With HISS + transition-state theory with a kT/h prefactor, we obtain for an O vacancy near the interface of amorphous Hf0.5Zr0.5O2 on amorphous SiO2 (5.4 Å into the amorphous SiO2 from interface 1, total charge 0, reaction: Si-Si + H2 → Si-H + H-Si) (remark: one path at one site in one model; not checked against measurements) a log₁₀ of the forward reaction rate (s⁻¹) including zero-point energy at 125 °C of -32.7 and a log₁₀ of the forward reaction rate (s⁻¹) including zero-point energy at 400 °C of -13.8. Calculations on H at the coincidence-site interface formed by joining Cu(111) to Mo(110) (A = 1.11 nm² per solute, coincidence lattice of 10:8 surface meshes, azimuthal rotation 5.3°, Mo strained by 0.3% and -1.7%) with r²SCAN (remark: not checked against measurements; an idealized interface, with no sites tried inside the Mo; the conductor would break within itself first) yield a free-surface segregation energy from an interstitial site in bulk Cu (negative if bound), solute on the Cu fracture surface of -0.76 eV. With rev-vdW-DF2, we obtain for the reaction Ni(CH2CHCH)* → Ni* + CH2CHCH* on Al/Ni-terminated NiAl(110) precovered with 6.4 Al(CH3) per nm² (0.94 nm² cell) (remark: the layer rearranges into a higher form than its reference, and a lower one may exist) a breaking Ni-C bond distance at the TS of 3.19 Å, a magnitude of the TS imaginary frequency with the slab atoms held fixed of 38 cm^-1, a q_Bader(ads) at the TS of -2.33 e and a ΔZPE‡ (forward) of -0.01 eV. With r²SCAN, we obtain for a Ga vacancy next to interstitial H in CuAu-type InGaAs₂ (In and Ga in alternate (001) planes (the real alloy is mostly random), charge -2, Cs symmetry, local vibrational mode: the 3rd highest of 3, a bend or wag of H across its bond to As) (remark: less sure, as it changed much with one k-point) a harmonic frequency shift on replacing the defect's hydrogen with deuterium of -140.1 cm^-1 and a harmonic H/D frequency ratio with the defect's H replaced by D of 1.389. With rev-vdW-DF2, we obtain for SiH₃SiH₂SiH₂* on Si-terminated tetragonal WSi₂(112) with O* preadsorbed at 12.9 nm⁻² (in-plane cell area 1.24 nm²) (remark: this method missed its lab check on clean surfaces; the surface itself rearranges; may include a further rebuilding of the surface) a formation energy with SiH₄(g) and H₂(g) as reference states of -0.50 eV and an adsorption energy penalty vs. the clean surface (positive = weaker binding) of 0.57 eV. With r²SCAN, we obtain for a Ga atom (bonded to 4 O; to 5 O without the defect; 2.42 Å from the defect) at an O vacancy (charge 0; the missing O was bonded to 2 In and 2 Ga; nearest metals Ga at 1.8 Å, In at 1.9 Å, Ga at 2.4 Å, In at 2.6 Å and Ga at 3.4 Å) in amorphous InGaZnO4 of low density (5.53 g/cm³) (remark: not checked against measurements; a learned potential made the glass; with the core hole its sign may differ) an initial-state Ga 1s core-level binding energy shift relative to the Ga average in the defect-free film of 0.62 eV and an initial-state Ga 1s core-level shift (CLS) from the same atom's binding energy in the pristine structure of 0.25 eV. With r²SCAN+rVV10, we obtain for the reaction Si-O-H* + Zr(NMe2)4 → Si-O-Zr(NMe2)3* + HNMe2 (next cycle's ligand exchange; following O-H* + SiCl4 → O-SiCl3* + HCl and then O-SiCl3* + H2O → O-SiCl2(OH)* + HCl and then O-SiCl2(OH)* + H2O → O-SiCl(OH)2* + HCl and then O-SiCl(OH)2* + H2O → O-Si(OH)3* + HCl; the grafted Si is bonded to one O of the surface) on α-cristobalite SiO₂(101) with a single-silanol density of 4.9 nm⁻² (in-plane supercell area of 1.63 nm²) a slab HOMO energy vs. vacuum before reaction of -7.95 eV, an E_LUMO − E_vac of the slab before reaction of -1.39 eV, a post-reaction HOMO level of the slab relative to E_vac (any gaseous by-product removed) of -5.09 eV and an E_LUMO of the reacted slab vs. vacuum (any gas-phase product removed) of -1.33 eV. With ωB97M-V/SMD//B3LYP-D4 with 12 explicit outer waters, we obtain for the substitution equilibrium [Hf(OH)₆]²⁻ + C₄H₆O₅ ⇄ [Hf(C₄H₃O₅)(OH)₃]²⁻ + 3 H₂O in aqueous medium (ligand, in any protonation state: L-malate) (remark: not checked against measurements, and ωB97M-V/SMD's mean absolute error on binding constants is 2.5 log units; a structure keeps a stray imaginary mode) a log K value for the reaction at 25 °C of 13.8 and a standard Gibbs energy of reaction (ΔrG°) at 25 °C of -78.7 kJ/mol. With DFT-LDA, we obtain for polar orthorhombic (Pca21) Hf₀.₅Zr₀.₅O₂ with Y on 6.25% of the cation sites and Ta on 6.25% of the cation sites ((001) layer under equibiaxial strain of -2%, one Hf₁₄Zr₁₄Y₂Ta₂O₆₄ special quasi-random cell, domain-wall-free polarization reversal through the tetragonal phase) (remark: not checked against measurements) a transition-state energy for polarization switching, relative to the initial polar state of 45.3 meV per formula unit, a relative energy of the reversed state (initial state = 0, dopants not redistributed) of -4.6 meV per formula unit and a Psp (half the switching charge along c) of 60.8 μC/cm2. With r²SCAN, we obtain for Ba incorporated on the Hf sublattice next to an O vacancy in monoclinic HfO₂ (at the O site with 3 Hf neighbors (average distance 2.08 Å), spin moment 0 μB in the +2 charge state and 1 μB in the +1 charge state) (remark: one charge is never the lowest (negative U); one vibration describes it poorly; from an extrapolated curve; such barriers missed their lab check, and real ones can be far lower) a classical barrier for electron capture at charge state +2 (configuration-coordinate diagram) of 0.00 eV and a Marcus barrier for electron capture in charge state +2 of 0.02 eV. With optB88-vdW//rev-vdW-DF2, we obtain for the elementary step CHC(CF₃)O* + O* → CC(CF₃)O* + OH* on Rh(100) (remark: the same calculation in rev-vdW-DF2 missed its lab check) an E_act vs. separately adsorbed reactants of 0.90 eV. With rev-vdW-DF2, we obtain for a lone Nb adatom on the bare (010) face of NiSi (space group No. 62 in the Pnma setting, b shortest) (remark: the same calculation in r2SCAN+rVV10 missed its lab check on barriers; the adatom is only metastable, as it can enter the surface; the thin slab distorts; the surface is metastable, as it has a lower form) a hopping diffusion barrier E_hop along the lowest-barrier direction of 1.993 eV. With PBEsol on rescaled r²SCAN geometries, we obtain for a free-standing 0.63 nm thick (10-11) film of Re (P6₃/mmc) (6-atomic-layer slab, Re-terminated on both sides with an unrelaxed first interlayer spacing of 0.35 Å) a Fermi-level DOS per atom of 1.10 states/(eV atom). Calculations on gaseous chd (name: 1,3-cyclohexadiene) with binary-encounter-Bethe (BEB) theory on G0W0 levels//ωB97X-D3(BJ) (remark: not checked against measurements) yield a 70 eV total electron ionisation (EI) cross-section of 15.4 Å², a 100 eV total electron ionisation (EI) cross-section of 14.9 Å², a 200 eV total electron ionisation (EI) cross-section of 11.7 Å², a 500 eV total electron ionisation (EI) cross-section of 6.78 Å² and a 1000 eV total electron ionisation (EI) cross-section of 4.09 Å². Calculations on a single aluminum adatom on aluminum (111) with zirconium on a quarter of the top-layer lattice sites with r²SCAN+rVV10 (remark: this method missed its lab check on metal adatoms; the added element's arrangement is assumed) yield an atomic adsorption energy with respect to the isolated atom (negative means binding) of -2.789 eV. Calculations on the reaction Ge-H* + Hf(NEtMe)4 → Ge-NEtMe* + HfH(NEtMe)3 (ligand's swap with surface hydrogen) on Ge(100)-(2×1), with one H on each dimer atom (1.28 nm² cell) with r²SCAN+rVV10 yield a ZPE shift of the initial-state adsorption energy (before reaction) of 0.01 eV and a ZPE contribution to the overall reaction energy, with reactants and products both at infinite separation of -0.01 eV.